Ta(110) with 0.8×10¹⁴ cm⁻² F adsorbed on the terrace, etch step *Ta + *F → TaF(g) (the Ta is an adatom, and takes F from the terrace), 1.23 nm² supercell; transition-state theory on r2SCAN+rVV10 (remark: not checked against measurements; a higher saddle may lie on the way; the products lie above the transition state); log10(k/s⁻¹) for barrier crossing at 25 °C -0.1; log10(k/s⁻¹) for barrier crossing at 250 °C 5.6; log10(k/s⁻¹) for barrier crossing at 600 °C 8.6
rhodium aluminide (space group Pm-3m, No. 221), vacancy-mediated K diffusion, substituting for Al, as a complex with a vacant Al site; r2SCAN; Q_Bader(K), lowest-energy state 0.53 e; magnetic moment of the potassium atom in the minimum-energy configuration 0 Bohr magnetons; relaxation volume in the lowest-energy state 6.9 Å³; shortest K-Rh distance in the lowest-energy state 2.63 Å; shortest K-Al distance in the lowest-energy state 3.02 Å
antipolar Pbca polymorph of ZrO2 containing 6.25% yttrium in its cation sublattice and 3.12% hydrogen in its anion sublattice, unstressed, disorder represented by a single Zr30Y2O62H2 quasirandom cell; r2SCAN+rVV10; average effective coordination number of H 3.0; average bond length of H 2.171 Å
low quartz (silicon dioxide), C–Cu defect pair (C_O–Cu_i), total spin moment of 0 μB in the +3 charge state and 1 μB in the +2 charge state, with a metastable structure in the +2 charge state; HISS (remark: the same atoms are lower as another defect; the pair isn't bound at some charges; an unsure charge correction; such values missed their lab check); relaxation energy in charge state +3, from the equilibrium geometry of charge state +2 1.78 eV; relaxation energy in charge state +2, from the equilibrium geometry of charge state +3 1.71 eV
initially clean Si(100)-p(2×2) (asymmetric dimers) with 5.1 HBr/nm² added, recoil ejection of SiHBr from the surface, recoil: 10.37 eV to whole SiHBr, direction: outward normal, Si-Si bonds to surface: 2, depth of group's Si below highest atom: 2.12 Å, cell: 1.18 nm², temperature: 0 K, one trajectory; r2SCAN molecular dynamics; upward displacement of the SiHBr after 121.1 fs 3.52 Å; upward displacement of the SiHBr after 147.5 fs 4.03 Å
NH2/NH-terminated β-Si3N4(0001) (6.0 and 6.0 nm⁻², respectively), etch step (*N)SiF3 + HCl(g) + H2O(g) → *NH + H2O(g) + SiClF3(g) (HCl breaking the last Si-N back bond, with H2O as the proton's relay; once the site has reacted with 2 HF; the site also has a dative bond), 1.50 nm² supercell; r2SCAN+rVV10 (remark: other bonds change too; the reference surface relaxed to a lower form; the saddle covers only a later part of the step); ZPE correction to the activation energy from the adsorbed state -0.15 eV; ΔZPE of the transition state relative to the separated reactants 0.13 eV
hydroxylated (0001) slab of wurtzite ZnO (bridging OH: 5.6 nm⁻²), surface Zn atom (bonded to 3 O, and to O of the adsorbate; 1.4 Å below the adsorbate-free surface's top heavy atom) beside the adsorbed product of the step OH* + MeOH → OMe* + H2O, adsorbed at an areal density of 0.92/nm²; r2SCAN+rVV10 (remark: the slab has an unscreened polarization field; the product may have lower forms); minimum Zn–O bond length 1.94 Å; max. Zn-O bond distance 1.95 Å; d(Zn–O_ads) 2.09 Å
F⁻-induced Hf–O bond scission in the HfO2 model cluster HfF3-OHf(OH)3 in water, plus 3 explicit H2O, etchant conc. 1 M, route beginning with attachment of the incoming group to the metal; ωB97M-V/C-PCM//B3LYP-D4 (remark: this method missed its lab check; the metal has fewer neighbors than in many solids, so may react far more easily than its film; the metal may hold too few waters; ωB97M-V's barriers on metals are below measured ones; forms with a further bridge, which can be much lower, were left out); Gibbs energy of activation at 25 °C taken as the largest increase from the reactants or any preceding minimum 81.3 kJ/mol; decadic logarithm of the Eyring–Polanyi rate per bond in s⁻¹ at 25 °C with etchant at 1 mol dm⁻³ -1.5
monolayer SiSe (SnS type), structural relaxation initialized in a polar state; PBEsol (remark: not checked against measurements; another form is lower than the polar one); lattice constant along the armchair direction 3.993 Å; zigzag lattice parameter azz 3.815 Å; thickness t between the top and bottom planes of atoms 2.54 Å; armchair component of the polar cation displacement 0.286 Å
(111) surface of germanium with every outermost atom terminated by a single hydrogen atom, etch step (*Ge)3GeH + H(g) → (*Ge)2GeH2 + *Ge• (H• breaking the Ge-Ge back bond), cell area 1.25 nm²; HSE06-D3(BJ)//r2SCAN+rVV10 (remark: its k-points omit Γ, so the gap may be too wide); computed Eg of the thin slab before reaction, surface states included 1.82 eV; HOMO level of the slab before the etch step (E_vac = 0) -4.86 eV; lowest unoccupied level of the slab relative to the vacuum level before reaction -3.04 eV; computed post-reaction thin-slab bandgap (products adsorbed, surface states included) 0.76 eV
gaseous IrCl3; ωB97M-V//PBE0-D3(BJ); energy of the singlet relative to the triplet 21.8 kJ/mol
monoclinic zirconium dioxide, Ga–Si defect pair (GaZr–SiZr), most favourable atomic arrangement for each defect charge; DD-r2SCAN (remark: not checked against measurements); Ω_rel for q = -1 with EF at the valence-band maximum -0.8 Å³; relaxation volume for q = -1, EF at the CBM -1.1 Å³; strain derivative of the defect formation energy, dE_f/dε, for biaxial tension in the (001) plane, q = -1, EF at the VBM 273 meV/%; dE^f/dε under [100] uniaxial tension, charge state -1, EF = EV 38 meV/%
wurtzite aluminum nitride (space group P6_3mc, No. 186), Ir on the Al site (IrAl), charge 0, spin 1, about C3v symmetry, nucleus: Ir with 4 N at 2.06 to 2.07 Å, part of the defect and with the most spin; PBEsol on HSE06 geometries; Voronoi spin population of the atom 1.084 electrons
a-In-Ga-O (cation ratio In:Ga = 1:1), O atom (bonded to 4 In; 2.73 Å from the defect) at an O vacancy with one H 2.5 Å away (charge -1; as H on metal; the missing O was bonded to 3 In; the metals nearest to the vacant site are In at 1.6 Å, In at 1.9 Å, In at 2.2 Å, Ga at 3.2 Å and In at 3.5 Å); HSE06 on r2SCAN geometries (remark: such values missed their lab check; a learned potential made the glass; metals trap two of the electrons, and in HSE06 such forms are almost never as stable as charge +1); electric quadrupole coupling constant C_Q of the O-17 nucleus -2.93 MHz
an O vacancy near the interface of amorphous ZrO2 on amorphous SiO2, 5.7 Å into the amorphous ZrO2 from interface 2, at a site bonded to 3 Zr; TASK (remark: one site in one model; the same calculation in HSE06 missed its lab check); trap energy ET − EV for the +1/0 transition, with respect to the a-ZrO2 valence band 3.14 eV
amorphous InGaZnO4 with 6.9 OH per nm², surface O atom (bonded to 2 Ga and In, and to In of the adsorbate; 2.7 Å below the adsorbate-free surface's top heavy atom) beside the adsorbed product of the step O-InCl2* + H2O → O-InCl(OH)* + HCl (earlier: InCl3 monomer binds at O-H and loses Cl as HCl), coverage 0.86 per nm²; PBEsol ΔSCF on r2SCAN+rVV10 geometries (remark: its lab check passed, but had no case like this; one small patch, and a learned potential made the glass; the surface is metastable, as it has a lower form; the product may have lower forms); EB(O 1s) (adsorbate-free surface E_vac = 0, calibrated to one experimental line) 535.33 eV; O 1s core-level shift with respect to the substrate line 0.68 eV
elementary step MoO2I2* + Al* → MoO2I* + AlI* on Mo(111); optB88-vdW//rev-vdW-DF2 (remark: the same calculation in rev-vdW-DF2 missed its lab check; a bond is so stretched that an adsorbate may be little more than its pieces; the barrier may be far too high, as the path may not begin at the reactant's lowest pose); activation barrier from reactants adsorbed at infinite separation 1.06 eV
interstitial-type O defect near the boundary of non-crystalline HfO2 on non-crystalline InGa3Zn2O8, 1.1 Å deep in a-InGa3Zn2O8 from interface 1, 1 Hf + 1 O bonded in charge state +2, 1 Ga + 1 Hf + 1 In bonded in charge state -2; r2SCAN (remark: one site in one model; the glass itself may hold the carrier; the same calculation in HSE06 missed its lab check); trap energy ET − EV for the +1/0 transition, with respect to the a-InGa3Zn2O8 valence band 0.63 eV
a-In-Ga-O (cation ratio In:Ga = 1:2), O atom (bonded to 3 Ga; 3.71 Å from the defect) at interstitial H (charge -1; as a hydroxyl; nearest metals Ga at 2.5 Å, In at 2.7 Å, Ga at 2.8 Å, Ga at 3.0 Å and In at 3.1 Å); HSE06 on r2SCAN geometries (remark: such values missed their lab check; a learned potential made the glass; metals trap two of the electrons, and in HSE06 such forms are almost never as stable as charge +1); electric quadrupole coupling constant C_Q of the O-17 nucleus 6.08 MHz
MgO (space group Fm-3m), Pt on Mg's site, charge +2; r2SCAN + T-matrix (remark: not checked against measurements; the defect's scattering is probably a little low; a charged defect's resonance can depend on the cell's size); lowest-lying phonon scattering resonance frequency, phase-shift derived, sharp or broad 4.6 THz
fluorinated β-Ga2O3(010), with 11.6 F per nm², reaction Ga* + en(g) → Ga(en)* (en = ethylenediamine) at a top Ga atom (originally bonded to 3 F and 2 O), 1.37 nm² cell; RPBE//r2SCAN+rVV10 (remark: not checked against measurements; the surface is metastable, as it has a lower form); reaction energy of ligand uptake -1.74 eV
additional aluminum atom in the amorphous Si4O5N2 matrix, q = 0 e, averaged over the simulation cells; r2SCAN (remark: not checked against measurements; a learned potential made the glass; charge or spin leaves the guest in some cells; a lower path may be missing); barrier to diffuse 10 Å from its lowest-energy site 3.19 eV
gaseous Ti(NCO)(NMe2)3, name: tris(dimethylamido)(isocyanato)titanium; ωB97M-V without VV10//ωB97X-D3(BJ); dipole moment μ 4.77 D
(001)-oriented anatase TiO2 after surface hydroxylation (4.7 × 10¹⁴ terminal OH groups/cm²), N atom (bonded to 2 C and Si) of intact adsorbed SiMe2(NMe2)2, adsorbed at an areal density of 0.78/nm²; r2SCAN ΔSCF on r2SCAN+rVV10 geometries (remark: not checked against measurements; the real surface's full reconstruction is left out; at best metastable, as a reacted form is lower); nitrogen 1s core-level shift (CLS) vs. the N atom with 2 C and one Si as nearest neighbours in the free SiMe2(NMe2)2 molecule 0.26 eV; initial-state N 1s binding-energy shift vs. N bound to 2 C and Si in gas-phase bis(dimethylamino)dimethylsilane 1.19 eV; relaxation part of the N 1s BE shift with respect to N bonded to 2 C and one Si in gas-phase BDMADMS -0.93 eV